DFT results

parallel-oriented MoS2 bilayer during a lateral shift of its top layer from AbA BcB to AbA CaC stacking, -4% in-plane biaxial strain, sites labeled bottom to top, uppercase for anions and lowercase for cations; rev-vdW-DF2 (remark: not checked against measurements; this method probably binds layers somewhat too strongly); interlayer binding energy 23.09 meV/Å²; barrier height along the sliding path 13.51 meV per unit cell; area-normalised energy barrier to interlayer sliding 1.691 meV/Å²